First-principles data

[PET-OMat-S (machine-learned potential)] Ba₂Ag₄Ga₃Al in C222, no. 21, point defect In_{Ag} (site 1 of 3), 1 of 12 replaced: substitution energy = -0.39 eV
[SevenNet-l3i5 (machine-learned potential)] antiperovskite Sr₃SnO, point defect P_{O}, 1 of 7 replaced: substitution energy = 4.57 eV
[r2SCAN meta-GGA] AgCu2 in Cm, Zn substituting for Cu (site 3 of 6), 1 in 24: substitution energy = -0.33 eV
[GGA-PBEsol] HfZr4Zn3 in P4/mmm, V substituting for Zr (next to 4 Hf, 4 Zn and 4 Zr), 1 in 16: substitution energy = 0.84 eV
[HSE06 hybrid DFT] CsCl-type RuSi, point defect Pt_{Si}, 1 of 16 replaced (remark: doubtful): substitution energy = 2.67 eV
[PET-OMat-S (machine-learned potential)] IrCo₆Ni₅ in Cmmm, no. 65, point defect Cu_{Co} (next to 4 Co, 2 Ir and 6 Ni), 1 of 18 replaced: substitution energy = 0.20 eV
[GGA-PBEsol] MoCu in P4/mmm, no. 123, point defect W_{Mo}, 1 of 16 replaced: substitution energy = 0.26 eV
[r2SCAN meta-GGA] alpha-NiMoO₄, point defect Au_{Mo} (site 2 of 2), 1 of 4 replaced: substitution energy = 11.11 eV
[GGA-PBEsol] Ir4Cu in I4/m, Au substituting for Cu, 1 in 8: substitution energy = 0.96 eV
[GGA-PBEsol] Au₉CuIn₂ in P4/mmm, no. 123, point defect Ag_{Au} (site 4 of 4), 1 of 18 replaced: substitution energy = -0.02 eV
[r2SCAN meta-GGA] δ-AuSn, point defect Fe_{Au}, 1 of 16 replaced: substitution energy = 0.82 eV
[r2SCAN meta-GGA] Nb₃Sb₂Te₅ in I4̄3m, no. 217, point defect P_{Te} (4-fold site), 1 of 20 replaced: substitution energy = 1.35 eV